Computed values

formula & symmetry & method & result \\
\hline
MnGeO4 & I41md & r2SCAN+U & mh* (ab plane) 1.5 m_e; mh* along c 1.8 m_e \\
MoSr2Na3O6 & C2/m, monoclinic & r2SCAN+U & hole mass mh at 5 degrees from [101] 19 m_e; hole mass mh at 3 degrees from [10−1] 45 m_e; mh* along b 50 m_e \\
Li2FeF4 & P21/c & r2SCAN+U & mh* along b 47 m_e \\
AlAsO4 (aluminum arsenate) & Cmcm, orthorhombic & r²SCAN & hole effective mass along the a axis 0.97 m_e; mh* along c 8.4 m_e; mh* along b 21 m_e \\
BaGeS3 & P21/c & r2SCAN+rVV10 & mh at 2° to the (001) plane normal 0.90 m_e; mh* along b 2.8 m_e; hole effective mass at 2° from the a axis 4.4 m_e \\
K2PoO6H6 & R-3, rhombohedral & r²SCAN & mh* (ab plane) 4.4 m_e; mh* along c 0.93 m_e \\
ScAgTl2Cl6 & R-3, rhombohedral & r2SCAN+rVV10 & mh* (ab plane) 1.9 m_e; mh* along c 2.0 m_e \\
NbCuF6 & R-3, rhombohedral & r²SCAN & mh* (ab plane) 4.9 m_e; mh* along c 4.3 m_e \\